| Crystal | Space group | Method | Remark | ΔH_mix relative to In₂Ge₂O₇ (Fd-3m) and Ga₂Ge₂O₇ (Fd-3m) [meV/atom] |
|---|---|---|---|---|
| InGaGe₂O₇ | Imma | MACE-MPA-0 (machine-learned potential) | doubtful: the cell and its end members may not have kept one structure | -3.588 |